Simulation summary

bilayer of GaSe-type GaInS2 (S-Ga-In-S from the bottom) on GaSe sliding from AbbA BaaB to AbbA CbbC stacking, stacking notation starts at the bottom, capitals mark anions, common in-plane lattice imposed on the layers by r2SCAN+rVV10 (remark: not checked against measurements; the shear stress is rough) => peak interlayer shear stress (out of AbbA BaaB stacking) 296 MPa
anti-aligned bilayer SnS2 under interlayer sliding (initial stacking AbC AcB, final stacking AbC BaC), 8 GPa out-of-plane compression, bottom-to-top site notation, anions capitalized by optB86b-vdW (remark: not checked against measurements) => peak interlayer shear stress 1834 MPa
antiparallel HfS2/ZrS2 heterobilayer (HfS2 on top) sliding from AbC AcB to AbC BaC stacking, stacking notation starts at the bottom, capitals mark anions, common in-plane lattice imposed on the layers by optB86b-vdW (remark: not checked against measurements) => peak interlayer shear stress (out of AbC AcB stacking) 262 MPa
bilayer of SnSSe (S-Sn-Se from the bottom) on GaSe sliding from AbbA BaC to AbbA CbA stacking, stacking notation starts at the bottom, capitals mark anions, common in-plane lattice imposed on the layers by r2SCAN+rVV10 (remark: not checked against measurements; the shear stress is rough) => peak interlayer shear stress (out of AbbA CbA stacking) 329 MPa
R-type 2L-WS2 in a sliding-induced stacking transition from AbA BcB to AbA CaC, stacking listed bottom to top, anions in uppercase by rev-vdW-DF2 (remark: not checked against measurements) => peak interlayer shear stress 488 MPa
bilayer of GaSe-type Ga2SSe (S-Ga-Ga-Se from the bottom) on GaSe sliding from AbbA BaaB to AbbA CbbC stacking, stacking notation starts at the bottom, capitals mark anions, common in-plane lattice imposed on the layers by r2SCAN+rVV10 (remark: not checked against measurements; the shear stress is rough) => peak interlayer shear stress (out of AbbA BaaB stacking) 278 MPa
a bilayer of ZrSSe (Se-Zr-S from the bottom) on SnSe2 sliding from AbC AcB to AbC BaC stacking, sites lettered from the bottom, anions in capitals, strained to a common lattice by DFT-LDA (remark: not checked against measurements) => peak interlayer shear stress (out of AbC BaC stacking) 443 MPa
HfSSe(Se-Hf-S)/SnS2 on sliding AbC AbC → AbC BcA, HfSSe on top and its atoms listed from the bottom, stacking notation starts at the bottom, capitals mark anions, common in-plane lattice imposed on the layers by DFT-LDA (remark: not checked against measurements) => peak interlayer shear stress (out of AbC AbC stacking) 578 MPa